First-principles data

Calculations on O2(ads) on O-precovered Ir(111) with an O areal density of 9.7 × 10^14 cm⁻² (slab area 1.03 × 10⁻¹⁴ cm² per cell) with rev-vdW-DF2 (remark: the layer rearranges into a higher form than its reference, and a lower one may exist; the search may have missed a lower arrangement of the layer) yield a closest O(ads)–Ir(surf) contact of 1.99 angstrom and a r(O–O) within the adsorbate of 1.40 angstrom.